DFT results

Task: estimate the r2SCAN on HSE06 geometries result for Bi on Y's site in cubic Y2O3 (space group Ia-3) (charge -3, spin 1/2, on the Y site with 6 O at a mean 2.28 Å, about C1 symmetry, nucleus: Y with 6 O at 2.13 to 2.48 Å, 3.28 Å from the atom with the most spin) (remark: this charge is never the stable one; the isotropic part lacks core polarization).
Answer: A_iso(⁸⁹Y) -12.9 MHz and anisotropic ⁸⁹Y hyperfine parameter b (A∥ = a + 2b) -2.46 MHz